| Crystal | Symmetry | System | Theory | Calculated band gap [eV] |
|---|---|---|---|---|
| YInCl6 | C2/c | - | HSE06+D3(BJ) | 5.0 |
| Ba₂Cd₂AsSbF₂ | #99 | on the lattice of Ba2Zn2AsSbF2 | HSE06 | 1.4 |